First-principles data

## K3CeU2O9 (potassium cerium uranium oxide) (P3m1)
r2SCAN+U results
formation energy from the elements: -3.1 eV/atom

## Sc-Mg-Al compound ScMgAl4 (F-43m)
r2SCAN meta-GGA results
reflectance trough wavelength: 530 nm
reflectance at the dip minimum: 58 %

## NpPuBr5 (neptunium plutonium bromide) (P2_1/m)
r2SCAN+rVV10 results
density of states effective mass for electrons: 6.0 mₑ
effective conduction band density of states (300 K): 3.7e+20 per cm³
E(next same-spin CB) − E(lowest CB): 0.00 eV
energy separation to the opposite-spin conduction band minimum: 0.77 eV
effective mass (holes): 7.1 mₑ
density of states effective mass of holes: 4.0 mₑ

## Cs3SnTe3 (cesium tin telluride) (C2/c)
r2SCAN+rVV10 results
hole effective mass at 2 degrees from the direction perpendicular to the bc plane: 1.0 mₑ
hole effective mass along b: 2.3 mₑ
effective hole mass along a direction tilted 2° from the c axis: 3.2 mₑ

## Sc-Mg-Hf compound Sc2MgHf (R-3m)
r2SCAN meta-GGA results
slope of ln(magnetic moment) vs. ln(volume): 0.16
bulk modulus B: 61.1 GPa

## La6SiAs2Se3 (C2/m)
r2SCAN+rVV10 results
ratio of absorption cross-section to particle volume for a small sphere suspended in water at wavelengths of 400 to 700 nm: 11 μm²/μm³
ratio of absorption cross-section to particle volume for a small sphere suspended in water at wavelengths of 700 to 1350 nm: 13 μm²/μm³

## ReOBr4 (I4/m)
r2SCAN+rVV10 results
volume: 26 Å3/atom

## Y-Mg-Cu-Zn compound Y3Mg3Cu2Zn (P-62m)
r2SCAN meta-GGA results
bulk modulus B: 61 GPa

## C22H20N2O18U2 (P-1)
HSE06 hybrid DFT results
computed band gap: 3.3 eV

## Co6AlSi (cobalt aluminum silicide) (P4/mmm)
r2SCAN meta-GGA results
distance between nearest cobalt atoms: 2.40 angstrom
Co–Si nearest-neighbor distance: 2.40 angstrom
Co–Al nearest-neighbor distance: 2.45 angstrom

## Ba2(HF2)(PF6)F2 (P-1)
r2SCAN shifted to the HSE06 gap results
real part of the refractive index at 589 nm with the electric field 30° off the b axis: 1.43
RI at 589 nm (vibration direction 45° from a): 1.45
n at 589 nm along the indicatrix axis 30° from the crystallographic c axis: 1.47

## Cu2ZrSe3 (P21/m)
HSE06 hybrid DFT results
computed band gap: 1.0 eV